First-principles data

Formula  Space group  System  Method  Remark  Result
BaS₆Sn₂Sr  #187  -  PBEsol  -  mean atomic volume 24.8 Å³ per atom
Al₆Ni₅Pd  #12  (010)-plane biaxial strain: -0.75%  PBEsol  -  electronic DOS in a window of about ±0.4 eV centered on the Fermi energy 0.406 states/eV per atom; strain energy E_s 0.620 meV atom⁻¹; half-trace of the in-plane stress tensor (compression negative) -1.059 GPa
CuAu-ordered AsGa₂Sb  #115  -  optB88-vdW  -  modulus of rigidity (Hill average) 31.75 GPa; aggregate Young's modulus Y (VRH) 78.93 GPa; single-crystal elastic constant C11 97.11 GPa; single-crystal elastic constant C12 19.13 GPa; single-crystal elastic constant C13 36.54 GPa; single-crystal elastic constant C33 81.75 GPa
MoFe2Al  Fm-3m  -  LDA  -  frequency of the lowest Γ-point optical mode (negative values denote imaginary frequencies) 209.6 cm-1
SnSe  -  sheet, on the lattice of GeSe  HSE06  -  computed lowest direct bandgap 1.745 eV
CaO₆PbZr₂  #38  -  HSE06@PBE  -  computed lowest direct bandgap 4.520 eV
CuPb₂Zr  #129  (001)-plane biaxial strain: +2.4%  PBEsol  doubtful  strain energy E_s 10.07 meV atom⁻¹
Sr2HfMnO6  P4/mmm  at 15 GPa  PBEsol  not the ground state; doubtful  electronic DOS in a window of about ±0.2 eV centered on the Fermi energy 0.099 states/eV per atom; spin polarisation near the Fermi level 99.54 %
Al₂Ga₃InP₆  #115  -  PET-OMat-S (machine-learned potential)  -  frequency of the lowest Γ-point optical mode (negative values denote imaginary frequencies) 60.01 cm-1
WMoO6  Amm2  -  CHGNet 0.3.0 (machine-learned potential)  without LO-TO splitting  maximum zone-center phonon frequency (no LO-TO splitting) 869 cm-1
VMo3C2  Pc  -2% biaxial strain in the (001) plane  LDA  -  electronic DOS in a window of about ±0.4 eV centered on the Fermi energy 0.554 states/eV per atom
InN₂Sc  #166  uniaxial [11̄00] strain of -1.2%  PBE  -  average strain perpendicular to the loading direction 0.293 %